Computed values

[transition-state theory on r2SCAN+rVV10] OH-terminated amorphous SiO₂ (4.1 OH nm⁻²), reaction O-H* + MoCl5 → O-MoCl4* + HCl at a full inhibitor layer of pinacolborane (bound by HBpin + H* → BC6H12O2* + H2; 2.8 per nm²), less one molecule per cell,, supercell area 1.45 nm², p_gas = 10 Pa (remark: not checked against measurements; one patch of a glass that a learned potential made; the slab has a lower form; with estimated vibrations): log10 of the rate constant of desorption of the gaseous product in s⁻¹ (400 °C) = 12.0, log10 of the reaction probability per collision (400 °C) = -6.8